Calculated properties

* HfO4Zr [Pc], F-Al pair (F_O–Al_Hf), polar orthorhombic phase, Hf and Zr in alternate (001) planes, charge -2, on the O site with 2 Hf at 2.04 to 2.13 Å and 1 Zr at 2.17 Å, atom: F with 1 Al at 1.92 Å, 1 Hf at 2.37 Å and 1 Zr at 2.63 Å, part of the defect: r²SCAN ΔSCF (remark: such values missed their lab check, which had only other elements) F 1s core-level binding energy shift relative to substitutional F on the O site in charge state +1 -1.18 eV, initial-state F 1s binding-energy shift with respect to the F_O defect with charge +1 -1.22 eV, core-hole screening contribution to the F 1s binding-energy shift with respect to substitutional F_O with charge +1 0.04 eV
* Ge(111), with one H on each top Ge atom, etch step (*Ge)SiH2F → *GeF + SiH2(g) (SiH2 leaving), 1.25 nm² cell: RPBE//r²SCAN+rVV10 (remark: r2SCAN+rVV10 missed its lab check on barriers; a lower path may exist; other bonds change too; the products lie above the transition state; the saddle covers only part of the step) activation energy barrier 2.61 eV, overall barrier height (greatest energy of any state above any preceding one, desorption steps included) 3.17 eV
* InAs [F-43m], under a constant hydrostatic tension of 2 GPa, in tension along [111], other stresses relaxed, stress and strain counted from the hydrostatic state: r2SCAN (remark: on a k-mesh that may miss the band edges) calculated band-gap energy at 0% tensile elongation 0.00 eV, calculated band-gap energy at 1% tensile elongation 0.00 eV, calculated band-gap energy at 2.5% tensile elongation 0.00 eV, calculated band-gap energy at 5% tensile elongation 0.00 eV, calculated band-gap energy at 7.5% tensile elongation 0.00 eV, calculated band-gap energy at 10% tensile elongation 0.00 eV
* elementary step Ru(acac)2(CO)2(ads) → Ru(acac)(CO)2(ads) + acac(ads) on H-precovered Ru(10-15) (8.9 H/nm²), 1.69 nm² cell, acac: acetylacetonate: r²SCAN+rVV10//rev-vdW-DF2 (remark: the same calculation in rev-vdW-DF2 missed its lab check on clean surfaces' barriers; the barrier may be too high, as the path starts above the reactants' lowest state; the clean surface was searched harder than the layer; DFT didn't follow the whole path; it binds differently on the clean surface; the clean surface's value is doubtful) TS energy shift, covered minus clean surface, gas-referenced 1.44 eV
* fluorinated β-Ga2O3(010) with 2.9 terminal F/nm² and 8.7 bridging F/nm², Cl atom (bonded to 2 Ga of the surface) of reacted SiMe3Cl (split into C3H9Si (on F) and Cl (on Ga)), at a coverage of 0.73/nm²: r²SCAN+rVV10 (remark: the surface is metastable, as it has a lower form; other products may be lower) min. Cl-Ga bond length (to surface) 2.36 Å, Cl-Ga bond length to surface (max) 2.37 Å, height above the topmost non-hydrogen atom of the adsorbate-free surface 0.2 Å
* AlHBr* → AlH* + Br* on the Al-terminated D0₂₃ ZrAl3(110) surface: optB88-vdW//rev-vdW-DF2 (remark: this method puts whole depositions too far uphill) reaction energy with each species adsorbed separately -0.05 eV
* CZr [Fm-3m], Rh diffusion via vacancies, substitutional on the C site, paired with V_C: PBEsol on r²SCAN geometries (remark: not checked against measurements; activation energies built on it missed their lab check) migration barrier in all three dimensions 2.55 eV, highest saddle-point energy for solute jumps, relative to the most stable solute–vacancy pair 0.90 eV
* ZB AsGa, Ru at an interstitial site (Ru_i), spin state with total moment 1 μB for defect charge +1 and 2 μB for defect charge 0: HSE06 (+/0) defect level above the top of the valence band 0.59 eV, (+/0) defect level below the bottom of the conduction band 0.76 eV